Simulation summary

Au2AgCu2Zn2 (C2/m) | rev-vdW-DF2 (remark: doubtful: it includes the strain energy of another functional's geometry) | ΔHf -0.09 eV atom⁻¹